Relaxed structures from a DFT study of these cases:
- S on Si's site with added H near the interface of pseudomorphic Si0.75Ge0.25 on Si(001)
- S on Si's site near the interface of pseudomorphic Si0.75Ge0.25 on Si(001)

They can include metastable forms and reference structures, such as a clean host or a free molecule. Learned potentials proposed many of the starting structures, and made any amorphous part.

A periodic cell (Ge30SSi209, charge +1, net moment 1 μB), relaxed in r2SCAN:
240
Lattice="12.174 0 0 0 12.174 0 0 0 32.9198" pbc="T T T"
Si 7.918 0.601 0.694
Si 11.568 1.855 0.698
Si 3.042 3.034 0.715
Si 6.685 4.288 0.696
Ge 10.348 5.476 0.72
Si 1.834 6.686 0.714
Si 5.475 7.928 0.711
Ge 9.126 9.137 0.72
Ge 0.632 10.311 0.696
Si 4.273 11.567 0.72
Ge 0.014 0.026 2.093
Si 3.66 1.216 2.085
Ge 7.311 2.444 2.088
Si 10.97 3.633 2.11
Si 2.409 4.851 2.066
Si 6.107 6.11 2.06
Si 9.752 7.31 2.124
Si 1.231 8.481 2.112
Si 4.859 9.74 2.092
Si 8.474 10.979 2.093
Ge 4.25 5.497 3.442
Si 7.912 6.71 3.442
Si 1.863 0.611 3.471
Si 5.47 1.798 3.465
Si 9.163 3.03 3.48
Si 0.604 4.275 3.463
Si 11.581 7.895 3.479
Si 3.04 9.136 3.469
Si 6.671 10.353 3.466
Ge 10.307 11.569 3.501
Si 6.086 0.003 4.843
Si 3.61 7.318 4.843
Si 7.293 8.516 4.795
Si 10.971 9.71 4.832
Si 2.463 10.973 4.827
Si 9.718 1.244 4.896
Ge 1.207 2.434 4.872
Ge 4.867 3.626 4.879
Ge 8.53 4.878 4.857
Si 0.002 6.077 4.859
Si 7.885 0.64 6.226
Si 1.819 6.682 6.226
Ge 5.476 7.881 6.206
Ge 9.132 9.08 6.205
Ge 0.617 10.367 6.224
Si 4.258 11.614 6.203
Si 11.531 1.826 6.272
Si 3.027 3.048 6.284
Si 6.704 4.252 6.265
Si 10.379 5.465 6.254
Si 12.167 0.027 7.641
Si 3.651 1.223 7.62
Si 7.298 2.438 7.623
Si 10.951 3.65 7.641
Si 2.423 4.875 7.624
Si 6.074 6.05 7.627
Si 9.716 7.248 7.62
Si 1.203 8.497 7.583
Ge 4.876 9.781 7.598
Ge 8.533 10.974 7.615
Si 1.826 0.629 8.988
Si 5.47 1.851 8.981
Si 9.118 3.03 8.999
Si 0.607 4.264 9.002
Si 4.253 5.441 8.99
Si 7.897 6.647 8.976
Ge 11.549 7.914 9.001
Ge 2.999 9.142 8.997
Si 6.703 10.35 8.998
Si 10.369 11.574 9.022
Ge 6.106 0.02 10.371
Si 9.724 1.21 10.367
Si 1.245 2.45 10.36
Si 4.855 3.639 10.384
Si 8.475 4.842 10.357
Si 0.017 6.074 10.382
Ge 3.649 7.266 10.403
Ge 7.304 8.501 10.375
Si 10.944 9.759 10.407
Si 2.367 10.983 10.368
Ge 11.583 1.794 11.743
Ge 10.312 5.505 11.731
Si 7.939 0.62 11.778
Si 3.035 3.047 11.764
Si 6.673 4.255 11.754
Si 1.801 6.67 11.789
Si 5.486 7.871 11.789
Si 9.127 9.158 11.774
Si 0.597 10.34 11.764
Ge 4.207 11.578 11.753
Si 7.306 2.443 13.114
Si 2.438 4.862 13.147
Si 9.685 7.332 13.133
Si 1.228 8.521 13.119
Si 8.517 10.967 13.148
Si 3.598 1.228 13.153
Ge 10.945 3.655 13.17
Si 6.076 6.063 13.159
Ge 4.86 9.712 13.169
Si 0 12.13 13.159
Si 1.812 0.559 14.525
Ge 5.466 1.826 14.521
Si 9.077 3.058 14.517
Si 0.638 4.251 14.515
Si 4.244 5.479 14.536
Si 7.893 6.699 14.518
Ge 11.542 7.942 14.5
Si 3.005 9.102 14.547
Si 6.708 10.361 14.532
Si 10.343 11.554 14.512
Ge 9.708 1.219 15.902
Ge 1.223 2.414 15.912
Si 4.865 3.677 15.916
Si 8.491 4.872 15.882
Ge 0.004 6.069 15.915
Si 3.635 7.305 15.918
Si 7.284 8.523 15.879
Si 10.932 9.764 15.913
Si 2.421 10.922 15.915
Si 6.075 12.149 15.916
Si 9.097 9.146 17.243
Si 7.874 0.593 17.296
Si 11.549 1.829 17.302
Si 3.07 3.048 17.29
Si 6.692 4.268 17.272
Si 10.312 5.431 17.255
Si 1.83 6.687 17.32
Si 5.473 7.916 17.264
Si 0.573 10.353 17.292
Si 4.245 11.556 17.271
Si 9.532 7.234 18.481
Si 3.663 1.216 18.64
Si 7.293 2.436 18.638
Si 6.07 6.087 18.63
Si 4.871 9.739 18.631
Si 8.506 10.943 18.644
Si 0.004 0.012 18.651
Si 10.934 3.65 18.653
Si 2.446 4.862 18.657
Si 1.29 8.555 18.656
Si 1.83 0.637 20.004
Si 5.481 1.826 20.01
Si 9.122 3.019 20.007
Si 0.597 4.289 19.984
Si 4.262 5.479 20.014
Si 7.881 6.679 20.01
Si 3.074 9.155 20.045
Si 6.691 10.341 20.011
Si 10.355 11.537 19.983
S 11.677 7.952 20.086
Si 6.099 0.002 21.368
Si 9.749 1.191 21.372
Si 1.216 2.466 21.372
Si 4.878 3.655 21.371
Si 8.523 4.857 21.36
Si 0.06 6.084 21.422
Si 3.681 7.311 21.376
Si 7.31 8.517 21.365
Si 11 9.78 21.424
Si 2.458 10.995 21.378
Si 7.923 0.603 22.73
Si 11.572 1.83 22.723
Si 3.051 3.055 22.73
Si 6.704 4.26 22.734
Si 10.341 5.507 22.713
Si 5.499 7.917 22.745
Si 9.147 9.102 22.719
Si 4.283 11.58 22.742
Si 1.871 6.726 22.757
Si 0.66 10.363 22.755
Si 0.01 0.017 24.1
Si 3.663 1.231 24.095
Si 7.318 2.434 24.09
Si 10.976 3.668 24.073
Si 2.447 4.871 24.101
Si 6.1 6.085 24.098
Si 9.75 7.305 24.108
Si 1.238 8.535 24.12
Si 4.885 9.746 24.095
Si 8.55 10.954 24.079
Si 9.144 3.056 25.441
Si 6.718 10.345 25.447
Si 1.841 0.618 25.458
Si 5.491 1.832 25.453
Si 0.617 4.27 25.453
Si 4.275 5.483 25.459
Si 7.921 6.695 25.462
Si 11.578 7.919 25.464
Si 3.067 9.141 25.468
Si 10.362 11.569 25.455
Si 6.103 0.001 26.806
Si 9.753 1.229 26.809
Si 1.226 2.444 26.816
Si 4.881 3.654 26.816
Si 8.531 4.868 26.818
Si 0.009 6.09 26.821
Si 3.665 7.308 26.819
Si 7.318 8.524 26.817
Si 10.968 9.746 26.821
Si 2.448 10.968 26.82
Si 7.922 0.617 28.169
Si 11.576 1.834 28.177
Si 3.055 3.05 28.175
Si 6.703 4.261 28.178
Si 10.354 5.478 28.178
Si 1.838 6.701 28.177
Si 5.491 7.914 28.174
Si 9.14 9.136 28.179
Si 0.623 10.354 28.177
Si 4.276 11.571 28.175
Si 0.012 0.006 29.535
Si 3.663 1.224 29.537
Si 7.307 2.434 29.539
Si 10.964 3.655 29.545
Si 2.445 4.875 29.536
Si 6.089 6.087 29.536
Si 9.742 7.304 29.534
Si 1.229 8.527 29.537
Si 4.881 9.739 29.53
Si 8.53 10.967 29.535
Si 1.837 0.612 30.898
Si 5.482 1.83 30.907
Si 9.132 3.042 30.899
Si 0.623 4.266 30.898
Si 4.264 5.483 30.905
Si 7.911 6.699 30.892
Si 11.571 7.911 30.886
Si 3.061 9.129 30.895
Si 6.7 10.354 30.893
Si 10.359 11.576 30.892
Si 8.501 4.868 32.245
Si 7.282 8.519 32.248
Si 10.958 9.738 32.228
Si 2.477 10.962 32.246
Si 6.091 -0.001 32.264
Si 9.747 1.22 32.266
Si 1.225 2.438 32.26
Si 4.862 3.656 32.27
Si 0.023 6.099 32.252
Si 3.655 7.306 32.272

A periodic cell (Ge30SSi209, charge +2), relaxed in r2SCAN:
240
Lattice="12.174 0 0 0 12.174 0 0 0 32.9198" pbc="T T T"
Si 7.914 0.601 0.693
Si 11.563 1.855 0.697
Si 3.038 3.034 0.716
Si 6.68 4.287 0.695
Ge 10.343 5.476 0.72
Si 1.829 6.686 0.714
Si 5.469 7.927 0.71
Ge 9.121 9.137 0.719
Ge 0.628 10.312 0.697
Si 4.268 11.567 0.72
Ge 0.012 0.027 2.092
Si 3.659 1.217 2.085
Ge 7.309 2.445 2.087
Si 10.969 3.634 2.109
Si 2.407 4.852 2.066
Si 6.106 6.11 2.059
Si 9.75 7.311 2.123
Si 1.23 8.482 2.111
Si 4.857 9.74 2.091
Si 8.473 10.98 2.092
Ge 4.249 5.499 3.442
Si 7.91 6.711 3.441
Si 1.863 0.612 3.47
Si 5.469 1.799 3.464
Si 9.162 3.031 3.479
Si 0.603 4.277 3.463
Si 11.58 7.896 3.478
Si 3.04 9.137 3.469
Si 6.67 10.354 3.464
Ge 10.306 11.57 3.499
Si 6.088 0.005 4.841
Si 3.612 7.321 4.843
Si 7.295 8.518 4.793
Si 10.973 9.712 4.831
Si 2.465 10.976 4.827
Si 9.721 1.245 4.895
Ge 1.209 2.437 4.871
Ge 4.869 3.628 4.877
Ge 8.532 4.879 4.855
Si 0.004 6.079 4.858
Si 7.887 0.642 6.224
Si 1.822 6.684 6.225
Ge 5.479 7.886 6.206
Ge 9.135 9.082 6.203
Ge 0.619 10.369 6.223
Si 4.261 11.617 6.202
Si 11.535 1.827 6.271
Si 3.031 3.051 6.283
Si 6.706 4.254 6.262
Si 10.381 5.466 6.251
Si 0 0.029 7.642
Si 3.656 1.227 7.619
Si 7.303 2.441 7.62
Si 10.957 3.652 7.638
Si 2.429 4.879 7.623
Si 6.079 6.054 7.624
Si 9.722 7.251 7.617
Si 1.209 8.501 7.581
Ge 4.883 9.788 7.598
Ge 8.539 10.977 7.612
Si 1.835 0.63 8.989
Si 5.476 1.856 8.979
Si 9.124 3.033 8.996
Si 0.613 4.267 8.998
Si 4.261 5.445 8.988
Si 7.903 6.651 8.972
Ge 11.555 7.917 8.997
Ge 3.007 9.146 8.995
Si 6.711 10.358 8.999
Si 10.375 11.577 9.019
Ge 6.119 0.031 10.375
Si 9.73 1.214 10.364
Si 1.253 2.455 10.355
Si 4.864 3.644 10.382
Si 8.482 4.846 10.352
Si 0.025 6.079 10.377
Ge 3.659 7.272 10.401
Ge 7.313 8.505 10.371
Si 10.953 9.763 10.403
Si 2.382 10.986 10.371
Ge 11.59 1.798 11.736
Ge 10.32 5.51 11.725
Si 7.951 0.635 11.786
Si 3.043 3.05 11.758
Si 6.683 4.26 11.753
Si 1.81 6.673 11.782
Si 5.498 7.875 11.787
Si 9.136 9.164 11.769
Si 0.607 10.345 11.76
Ge 4.226 11.579 11.759
Si 3.611 1.234 13.148
Si 7.322 2.462 13.128
Si 2.448 4.866 13.141
Si 9.694 7.338 13.126
Si 1.242 8.526 13.11
Si 8.527 10.972 13.144
Ge 10.954 3.661 13.163
Si 6.088 6.068 13.157
Ge 4.886 9.711 13.179
Si 0.01 12.137 13.152
Si 1.821 0.567 14.517
Ge 5.476 1.832 14.518
Si 9.1 3.083 14.536
Si 0.648 4.249 14.504
Si 4.255 5.478 14.527
Si 7.907 6.705 14.517
Ge 11.553 7.948 14.487
Si 3.019 9.106 14.54
Si 10.349 11.567 14.501
Si 6.737 10.361 14.551
Ge 9.714 1.224 15.9
Ge 1.233 2.418 15.908
Si 4.875 3.682 15.913
Si 8.508 4.903 15.908
Ge 0.02 6.074 15.894
Si 3.656 7.308 15.904
Si 7.313 8.513 15.902
Si 10.943 9.773 15.893
Si 2.436 10.93 15.901
Si 6.081 12.155 15.914
Si 7.874 0.603 17.29
Si 11.556 1.83 17.292
Si 3.079 3.05 17.286
Si 6.7 4.272 17.273
Si 10.358 5.452 17.283
Si 1.849 6.673 17.297
Si 5.482 7.92 17.263
Si 9.14 9.163 17.27
Si 0.575 10.375 17.267
Si 4.248 11.562 17.266
Si 0.001 0.016 18.649
Si 3.663 1.218 18.638
Si 7.294 2.439 18.639
Si 6.104 6.1 18.625
Si 9.685 7.289 18.596
Si 1.276 8.552 18.596
Si 4.849 9.736 18.622
Si 8.484 10.954 18.646
Si 10.944 3.64 18.656
Si 2.473 4.866 18.655
Si 1.827 0.636 19.999
Si 5.478 1.828 20.008
Si 9.123 3.02 20.006
Si 0.616 4.27 19.973
Si 4.291 5.486 20.015
Si 7.915 6.694 20.038
S 11.567 7.915 20.001
Si 3.04 9.145 20.04
Si 6.665 10.342 20.011
Si 10.334 11.559 19.972
Si 6.083 0.003 21.369
Si 9.736 1.198 21.381
Si 1.215 2.454 21.379
Si 4.874 3.652 21.372
Si 8.512 4.844 21.369
Si 0.019 6.039 21.411
Si 3.667 7.306 21.369
Si 7.284 8.525 21.372
Si 10.935 9.791 21.411
Si 2.441 10.992 21.37
Si 7.907 0.603 22.732
Si 11.563 1.827 22.724
Si 3.046 3.052 22.73
Si 6.69 4.257 22.741
Si 10.316 5.493 22.73
Si 1.841 6.732 22.735
Si 5.476 7.915 22.748
Si 9.112 9.099 22.736
Si 0.638 10.339 22.731
Si 4.266 11.575 22.739
Si 12.16 0.001 24.087
Si 3.65 1.225 24.094
Si 7.304 2.431 24.095
Si 10.967 3.655 24.086
Si 2.42 4.868 24.087
Si 6.084 6.085 24.098
Si 9.737 7.302 24.116
Si 1.216 8.528 24.116
Si 4.87 9.746 24.097
Si 8.534 10.962 24.091
Si 1.825 0.605 25.446
Si 9.129 3.052 25.447
Si 4.251 5.486 25.449
Si 5.477 1.827 25.454
Si 0.605 4.266 25.457
Si 7.904 6.692 25.465
Si 11.563 7.915 25.469
Si 3.051 9.138 25.464
Si 6.702 10.342 25.451
Si 10.349 11.566 25.461
Si 6.091 0 26.81
Si 9.742 1.227 26.814
Si 1.212 2.433 26.811
Si 4.861 3.654 26.808
Si 8.518 4.866 26.82
Si 12.171 6.087 26.825
Si 3.649 7.306 26.817
Si 7.306 8.523 26.82
Si 10.956 9.744 26.825
Si 2.434 10.963 26.818
Si 7.911 0.614 28.172
Si 11.566 1.831 28.179
Si 3.042 3.043 28.171
Si 6.685 4.26 28.174
Si 10.342 5.476 28.18
Si 1.826 6.699 28.179
Si 5.477 7.911 28.173
Si 9.129 9.134 28.182
Si 0.612 10.351 28.179
Si 4.264 11.567 28.175
Si 0.004 0.004 29.537
Si 3.654 1.221 29.537
Si 7.295 2.434 29.537
Si 10.955 3.654 29.546
Si 2.434 4.87 29.534
Si 6.078 6.085 29.535
Si 9.733 7.303 29.536
Si 1.22 8.526 29.539
Si 4.872 9.737 29.53
Si 8.521 10.965 29.537
Si 1.829 0.611 30.899
Si 5.473 1.828 30.907
Si 9.122 3.041 30.897
Si 0.614 4.265 30.899
Si 4.255 5.479 30.903
Si 7.901 6.697 30.891
Si 11.563 7.91 30.887
Si 3.053 9.127 30.896
Si 6.691 10.353 30.893
Si 10.351 11.575 30.893
Si 8.495 4.868 32.245
Si 7.276 8.518 32.247
Si 10.952 9.737 32.229
Si 2.471 10.962 32.247
Si 9.741 1.22 32.265
Si 1.22 2.438 32.26
Si 4.857 3.655 32.269
Si 0.018 6.098 32.253
Si 3.649 7.304 32.271
Si 6.085 12.173 32.264

A periodic cell (Ge30SSi209, charge +2), relaxed in r2SCAN:
240
Lattice="12.174 0 0 0 12.174 0 0 0 32.9198" pbc="T T T"
Si 7.891 0.595 0.687
Si 11.542 1.853 0.693
Si 3.018 3.031 0.715
Si 6.655 4.275 0.682
Ge 10.317 5.472 0.711
Si 1.808 6.682 0.714
Si 5.449 7.921 0.708
Ge 9.097 9.131 0.711
Ge 0.605 10.31 0.702
Si 4.243 11.563 0.725
Ge 12.172 0.03 2.093
Si 3.646 1.218 2.088
Ge 7.298 2.442 2.083
Si 10.956 3.635 2.105
Si 2.397 4.852 2.067
Si 6.092 6.102 2.052
Si 9.737 7.309 2.117
Si 1.22 8.481 2.113
Si 4.847 9.737 2.091
Si 8.461 10.977 2.087
Ge 4.243 5.496 3.443
Si 7.902 6.705 3.436
Si 1.854 0.612 3.474
Si 5.463 1.798 3.465
Si 9.155 3.028 3.477
Si 0.595 4.275 3.462
Si 11.572 7.893 3.476
Si 3.034 9.134 3.47
Si 6.664 10.351 3.463
Ge 10.297 11.567 3.499
Si 6.092 0.005 4.842
Si 3.616 7.321 4.846
Si 7.297 8.515 4.792
Si 10.976 9.711 4.83
Si 2.47 10.976 4.828
Si 9.723 1.245 4.895
Ge 1.212 2.44 4.873
Ge 4.874 3.63 4.88
Ge 8.535 4.88 4.854
Si 0.007 6.08 4.858
Si 7.895 0.642 6.226
Si 1.83 6.683 6.227
Ge 5.488 7.885 6.21
Ge 9.141 9.08 6.203
Ge 0.628 10.366 6.223
Si 4.27 11.616 6.204
Si 11.541 1.826 6.272
Si 3.039 3.051 6.287
Si 6.715 4.256 6.267
Si 10.388 5.466 6.252
Si 0.02 0.029 7.641
Si 3.676 1.229 7.622
Si 7.32 2.444 7.624
Si 10.973 3.655 7.639
Si 2.448 4.882 7.628
Si 6.099 6.059 7.632
Si 9.738 7.253 7.62
Si 1.228 8.502 7.585
Ge 4.902 9.791 7.604
Ge 8.556 10.978 7.613
Si 1.859 0.628 8.99
Si 5.498 1.858 8.986
Si 9.145 3.036 8.999
Si 0.634 4.268 8.999
Si 4.285 5.446 8.997
Si 7.927 6.658 8.982
Ge 11.576 7.917 9.001
Ge 3.031 9.143 9.002
Si 6.735 10.362 9.007
Si 10.4 11.575 9.018
Ge 6.152 0.037 10.385
Si 9.767 1.216 10.36
Si 1.287 2.457 10.353
Si 4.899 3.648 10.393
Si 8.514 4.853 10.359
Si 0.058 6.082 10.382
Ge 3.696 7.275 10.414
Ge 7.35 8.517 10.387
Si 10.984 9.765 10.407
Si 2.412 10.987 10.375
Ge 11.63 1.798 11.733
Ge 10.355 5.513 11.73
Si 7.998 0.64 11.786
Si 3.076 3.053 11.762
Si 6.724 4.265 11.767
Si 1.846 6.674 11.79
Si 5.541 7.878 11.805
Si 9.178 9.177 11.789
Si 0.64 10.343 11.765
Ge 4.259 11.577 11.766
Si 3.648 1.238 13.15
Si 7.39 2.467 13.132
Si 2.493 4.87 13.149
Si 9.741 7.344 13.136
Si 1.283 8.528 13.119
Ge 11.011 3.663 13.159
Si 6.142 6.073 13.179
Ge 4.93 9.716 13.194
Si 8.582 10.998 13.166
Si 0.051 12.141 13.154
Si 1.859 0.565 14.52
Ge 5.537 1.822 14.493
Si 9.177 3.091 14.546
Si 0.696 4.255 14.513
Si 4.303 5.48 14.539
Si 7.972 6.706 14.544
Ge 11.598 7.95 14.5
Si 10.407 11.603 14.535
Si 3.061 9.105 14.553
Si 6.792 10.372 14.559
Ge 1.283 2.419 15.909
Si 4.967 3.668 15.883
Si 8.624 4.908 15.931
Ge 0.077 6.079 15.912
Si 3.695 7.307 15.924
Si 7.364 8.525 15.91
Si 10.984 9.783 15.895
Si 2.475 10.932 15.909
Si 6.133 12.167 15.917
Ge 9.805 1.276 15.962
Si 3.178 3.002 17.226
Si 6.802 4.255 17.238
Si 7.926 0.634 17.293
Si 1.894 6.66 17.33
Si 5.535 7.921 17.264
Si 9.188 9.186 17.284
Si 0.607 10.378 17.268
Si 4.301 11.545 17.265
Si 11.652 1.922 17.391
Si 10.458 5.487 17.364
Si 3.726 1.198 18.633
Si 2.629 4.806 18.582
Si 6.248 6.091 18.563
Si 9.759 7.347 18.64
Si 1.276 8.554 18.621
Si 4.874 9.719 18.637
Si 8.499 10.979 18.638
Si 0.035 0.02 18.654
Si 7.389 2.47 18.658
Si 11.141 3.772 18.837
Si 4.465 5.426 19.902
Si 1.896 0.532 19.984
Si 5.551 1.816 20
Si 9.221 3.1 20.044
Si 7.981 6.73 20.036
Si 3.058 9.078 20.039
Si 6.687 10.34 20.009
Si 10.322 11.635 19.957
Si 0.993 4.244 20.143
S 11.614 8.057 20.133
Si 3.663 7.15 21.243
Si 9.748 1.247 21.392
Si 1.325 2.305 21.384
Si 4.944 3.627 21.361
Si 8.604 4.926 21.398
Si 7.245 8.513 21.373
Si 10.868 9.887 21.399
Si 2.445 10.909 21.383
Si 6.099 12.161 21.37
Si 1.839 5.772 21.865
Si 0.037 7.008 22.329
Si 7.912 0.614 22.733
Si 11.581 1.892 22.711
Si 3.138 2.902 22.739
Si 6.751 4.265 22.739
Si 5.406 7.83 22.711
Si 0.541 10.477 22.722
Si 4.276 11.508 22.725
Si 9.06 9.118 22.753
Si 10.331 5.636 22.861
Si 2.373 4.749 23.966
Si 0.873 8.571 24.009
Si 12.116 0.093 24.111
Si 3.687 1.12 24.122
Si 7.301 2.428 24.097
Si 10.946 3.707 24.082
Si 6.039 6.05 24.09
Si 4.805 9.659 24.06
Si 8.482 10.967 24.1
Si 9.567 7.351 24.231
Si 2.902 9.021 25.313
Si 9.114 3.062 25.443
Si 0.588 4.264 25.433
Si 4.167 5.453 25.365
Si 6.63 10.313 25.438
Si 1.806 0.601 25.451
Si 5.478 1.803 25.463
Si 7.77 6.698 25.535
Si 10.303 11.584 25.468
Si 11.407 7.96 25.552
Si 3.566 7.272 26.748
Si 2.356 10.883 26.741
Si 9.703 1.238 26.821
Si 1.195 2.437 26.809
Si 4.805 3.644 26.769
Si 8.472 4.861 26.825
Si 12.131 6.092 26.805
Si 6.056 12.145 26.812
Si 7.219 8.538 26.859
Si 10.874 9.792 26.889
Si 4.195 11.519 28.125
Si 7.873 0.602 28.174
Si 11.54 1.832 28.172
Si 3.012 3.039 28.169
Si 6.628 4.25 28.154
Si 10.307 5.472 28.17
Si 1.78 6.689 28.166
Si 5.378 7.907 28.156
Si 9.053 9.143 28.215
Si 0.575 10.346 28.186
Si 12.154 0.009 29.536
Si 3.609 1.191 29.504
Si 7.246 2.427 29.525
Si 10.923 3.653 29.539
Si 2.401 4.867 29.527
Si 6.025 6.082 29.511
Si 9.697 7.299 29.532
Si 1.185 8.516 29.535
Si 4.808 9.728 29.525
Si 8.475 10.973 29.564
Si 1.802 0.608 30.899
Si 5.43 1.804 30.888
Si 9.084 3.036 30.882
Si 0.584 4.262 30.894
Si 4.22 5.475 30.898
Si 7.858 6.691 30.873
Si 11.53 7.904 30.885
Si 3.009 9.123 30.904
Si 6.638 10.346 30.892
Si 10.326 11.573 30.894
Si 8.464 4.864 32.231
Si 7.246 8.512 32.238
Si 10.932 9.735 32.228
Si 9.716 1.222 32.259
Si 1.199 2.439 32.258
Si 4.826 3.641 32.254
Si 12.168 6.095 32.251
Si 3.625 7.3 32.271
Si 2.442 10.961 32.252
Si 6.051 12.167 32.265
